Calculated properties

MACE-MPA-0 (machine-learned potential) run on NbMoCN [P3m1, trigonal], niobium-site antimony, 1 in 9 finished: substitution energy E_sub = 4.50 eV
MACE-MPA-0 (machine-learned potential) run on V2CoNi3Sn2 [Pn-3m, cubic] finished: highest phonon frequency at q = 0 for the cell used in the calculation = 223.7 cm⁻¹
PBE run on TaZr3Si4 [Pm, monoclinic] finished: N(E) within ~0.4 eV of EF = 0.382 states/eV per atom
r2SCAN run on Ga2Al3InP4As2 [Cm, monoclinic] finished: average distance from Al to its 4 nearest neighbors = 2.410 angstrom, average distance from In to its 4 nearest neighbors = 2.540 angstrom
PBE run on PbO, sheet finished: EA = 2.05 eV
r2SCAN run on Sn2SiGe3 [Cmc21, orthorhombic] finished: enthalpy of mixing ΔH_mix from the P63mc end members SiGe and SnGe = 9.427 meV per atom
PBE run on C54 TiSi2 [Fddd, orthorhombic], (001) surface plane, 10.6 Å film finished: WF = 3.72 eV; vs experiment: TiSi2 (Fddd): work function = 3.95 eV
rSCAN run on Li3Mg3Hg2 [P-6m2, hexagonal] (remark: doubtful) finished: N(E) within ~0.4 eV of EF = 0.318 states/eV per atom